Calculated properties

| Formula | Case | Functional | Remark | ⁹³Nb isotropic hyperfine coupling constant [MHz] | Dipolar ⁹³Nb hyperfine coupling T (A∥ = A$_{iso}$ + 2T) [MHz] |
|---|---|---|---|---|---|
| baddeleyite-type hafnium dioxide | niobium-scandium pair (Nb$_{Hf}$–Sc$_{Hf}$), charge +1, spin 1/2, about C1 symmetry, nucleus: Nb with 7 O at 1.88 to 2.28 Å, part of the defect, 4.27 Å from the atom with the most spin | r²SCAN on HSE06 geometries | transition-metal guests' couplings missed their lab check; in a test radical the isotropic part was over 25% off the all-electron value | -0.27 | -0.13 |